| Compound | System | Theory | Shortest Pt–As bond length, q = +1 [Å] | Pt dopant offset from the lattice site at q = +1 [Å] | Shortest Pt–As bond length, q = 0 [Å] | Pt dopant offset from the lattice site at q = 0 [Å] | Shortest Pt–As bond length, q = -1 [Å] | Pt dopant offset from the lattice site at q = -1 [Å] |
|---|---|---|---|---|---|---|---|---|
| GaAs | platinum at the gallium position (Pt_Ga) | DD-RSH-CAM | 2.38 | 0.20 | 2.40 | 0.15 | 2.37 | 0.05 |